{"formula": "Re2SSe2Te", "sg": "P-1", "case": "Cr substituting for Re (next to 3 Re, 1 S, 3 Se and 2 Te), 1 in 12", "xc": "HSE06+D3(BJ)", "substitutional energy [eV]": 0.33}